{"formula": "MgHgSe2", "sg": "I-42d", "case": "(110) surface, 10.6 Å film", "xc": "LDA", "remark": "doubtful: it includes the strain energy of another functional's geometry", "surface energy [J/m²]": 0.42}
{"formula": "NaCl-type ruthenium monohydride", "case": "(110) surface, film 7.0 angstroms in thickness", "xc": "OFR2", "remark": "doubtful: it includes the strain energy of another functional's geometry", "surface energy [J/m²]": 2.50}
{"formula": "NiNbAs", "sg": "Pnma", "case": "(001) surface, film 14.4 angstroms in thickness", "xc": "PBEsol", "surface energy [J/m²]": 2.04}
{"formula": "Mg₅S₄Se", "sg": "I4/mmm", "case": "(100) surface, film 5.6 angstroms in thickness", "xc": "LDA", "surface energy [J/m²]": 1.17}
{"formula": "BaO6Cl2", "sg": "Fdd2", "case": "(010) surface, 13.3 Å film", "xc": "r2SCAN", "surface energy [J/m²]": 0.24}
{"formula": "Al₄Pd₃Mn", "sg": "P4/mmm", "case": "(110) surface, film 6.3 angstroms in thickness", "xc": "HSE12", "remark": "doubtful: it includes the strain energy of another functional's geometry", "surface energy [J/m²]": 1.21}
{"formula": "InRhZrMg", "sg": "F4̄3m", "case": "(110) surface, film 4.6 angstroms in thickness", "xc": "MS-B86bl", "remark": "doubtful: it includes the strain energy of another functional's geometry", "surface energy [J/m²]": 1.32}
{"formula": "Al₂NiTi", "sg": "P3m1", "case": "(112̄0) surface, film 5.6 angstroms in thickness", "xc": "vdW-DF-cx", "remark": "doubtful: it includes the strain energy of another functional's geometry", "surface energy [J/m²]": 1.68}